Q: What does r2SCAN+rVV10 give for BaMgSiSe4 (Ama2)?
A: The heat of formation is -1.39 eV per atom.

Task: estimate the r2SCAN result for SnNi2Lu2 (Cmmm, orthorhombic).
Answer: heat of formation -0.60 eV per atom

Task: estimate the r2SCAN result for lithium scandium double tungstate (P2, monoclinic).
Answer: heat of formation -2.71 eV per atom

Task: estimate the r2SCAN+rVV10 result for rubidium tetrafluoroaluminate (P4/mmm, tetragonal).
Answer: heat of formation -3.69 eV per atom

Q: What does PBE give for Sc2B3C5 (Amm2)?
A: The heat of formation is -0.43 eV per atom.

Task: estimate the r2SCAN result for PtNiLa4Sb4 (P2_1/m, monoclinic).
Answer: heat of formation -1.30 eV per atom

Task: estimate the r2SCAN+rVV10 result for Ga2LiBrCl6 (Cc, monoclinic).
Answer: heat of formation -1.48 eV per atom

Q: What does r2SCAN give for Be3Ni2Ti (P6/mmm, hexagonal)?
A: The heat of formation is -0.41 eV per atom.